First-principles data

Rb3SbBrCl5 (P1) was studied in r2SCAN+rVV10, where its magnetic moment equals 0.00 μB per atom.

YFe4Al8 (I4/mmm) was studied in DFT-r2SCAN, where its calculated band gap equals 0.00 eV.

Within DFT-r2SCAN, KTlSe2 (I-42d) is found to have a calculated band gap of 0.95 eV.

Within DFT-r2SCAN, Cs3CrTe3 (P6_3/mcm) is found to have a density of 4.21 g/cm³, an energy above competing phases of 94 meV/atom and a cohesive energy of 2.66 eV/atom.

Within r2SCAN+rVV10, RbAlSb2 (Pna2_1) is found to have a formation energy of -0.41 eV per atom.

Within r2SCAN+rVV10, Li2ICl (P-4m2) is found to have a formation energy of -1.71 eV per atom.

MnSbF8 (Cmcm) was studied in r2SCAN+U+rVV10, where its formation energy equals -2.52 eV per atom.

Within DFT-PBEsol, Cs2KAuSe2 (Ibam) is found to have a calculated band gap of 1.74 eV.

GdMnO4 (I4_1/amd) was studied in r2SCAN+U, where its formation energy equals -2.49 eV per atom.

TiSi2O6 (P-1) was studied in r2SCAN+rVV10, where its calculated band gap equals 3.77 eV.

Cu2NiO3 (C2/m) was studied in DFT-r2SCAN, where its formation energy equals -0.83 eV per atom.

LiOH (P3112) was studied in optB86b-vdW, where its magnetic moment equals 0.00 μB per atom.